We ran BLYP on hexagonal Co<sub>6</sub>PtNi [P-6m2] (uniaxial strain ε = -1% along [11-20]) and found that its magnetization M is 1.3 μB/atom.
We ran WC on cubic cobalt aluminide (CoAl) [Pm-3m] (using the RuAl cell parameters) and found that its magnetization M is 0.0 μB/atom.
When tetragonal Ta<sub>2</sub>RuFe [P4/mmm] is calculated with LDA, the magnetization M is 0.3 μB/atom.
When orthorhombic MnFePtPd [Cmmm] (biaxially strained by +1% in the (001) plane) is calculated with PBEsol, the magnetization M is 1.8 μB/atom.
When Sb2RuFeO6 [C2/m] (at 10 GPa) is calculated with PBEsol (remark: doubtful), the magnetization M is 0.3 μB/atom.
When Zn2MnAs2O9 [I4cm] is calculated with PBE+U, the magnetization M is 0.2 μB/atom.
We ran PBEsol on tetragonal GdCr<sub>2</sub>Ge<sub>2</sub> [I4/mmm] (remark: doubtful) and found that its magnetization M is 1.7 μB/atom.
When hexagonal NiPt [P-6m2] is calculated with r²SCAN, the magnetization M is 0.6 μB/atom. As measured, NiPt (disordered, Fm-3m) has a saturation moment per atom of 0.25 μB (disordered, vibrating sample magnetometer).
When monoclinic InVSe<sub>4</sub> [P2/m] (shear strain of +1.5% between the [001] and [010] directions) is calculated with PBE+D3(BJ), the magnetization M is 0.1 μB/atom.
When Heusler ZnCo<sub>2</sub>Ge is calculated with PBEsol, the magnetization M is 0.0 μB/atom.
We ran PBE on Li4CuCoO4 [P2/m] (+0.5% biaxial strain in the (001) plane) and found that its magnetization M is 0.2 μB/atom.
We ran LDA on NiSnI6 [R3] and found that its magnetization M is 0.2 μB/atom.